[r²SCAN+rVV10] antipolar orthorhombic Pbca Hf₀.₅Zr₀.₅O₂ with a strontium cation fraction of 3.12% and a compensating oxygen-vacancy concentration of 1.56% of O sites, lattice-matched to the polar phase's (001) plane under -2% biaxial strain, own minimum-energy orientation, cation disorder from a single Zr₁₆Hf₁₅SrO₆₃ SQS: effective coordination of Sr atoms = 6.3, average bond length of Sr = 2.458 Å, effective coordination of Hf atoms = 6.7, average bond length of Hf = 2.127 Å, effective coordination of Zr atoms = 6.7, average bond length of Zr = 2.145 Å